Simulation summary

Crystal	Symmetry	System	Functional	Remark	Result
Mg5CdS6	-	slab cut parallel to the (010) plane, around 11 Å thick, {110} surface in the parent cubic setting, substitutional Te on the outermost S sites	LDA	doubtful	work function φ 4.17 eV
hexagonal MgLu2B6	P6/mmm	-	TM	-	ΔHf -0.54 eV/atom